Calculated properties

GdZrB4 in P6/mmm by r2SCAN → R(58.4 nm) from TDDFT 10.6 %, R(30.4 nm) from TDDFT 3.01 %, attenuation length at a wavelength of 58.4 nm from time-dependent DFT 12.1 nm, attenuation length at a wavelength of 30.4 nm from time-dependent DFT 12.0 nm
Y$_{3}$Al$_{2}$Sn$_{2}$ in Immm, No. 71 by r2SCAN+rVV10 → heat of formation -0.7 eV per atom
Ga2AlN3 in Cmc21, (100) surface by r2SCAN → ionization potential 6.2 eV
CaRu$_{2}$Ge$_{2}$ in I4/mmm, No. 139 by anisotropic Eliashberg theory in r2SCAN → superconducting transition temperature from anisotropic Eliashberg theory in r2SCAN, including any correction for spin-orbit coupling 0.0 K